First-principles data

r2SCAN+rVV10 run on Cu2ZnSnTe2S2 [C2] finished: calculated density = 5.56 g/cm³, energy above the convex hull of competing phases = 58 meV/atom, cohesive energy Ec = 3.45 eV atom⁻¹
RPBE run on IrNiGe2 [P21/m], slab: large finished: E_ads(H) from RPBE = -0.18 eV, E_ads(S) from RPBE = -0.683 eV, difference in energy of adsorption (H minus S) at the GGA-RPBE level = 0.50 eV
r2SCAN meta-GGA run on PdMoZr2 [Fm-3m] finished: net magnetization = 0.00 μB/atom
r2SCAN meta-GGA run on Pt2Pd2Ca2P3(114) surface [I-4m2] finished: specific surface energy = 1.02 J/m2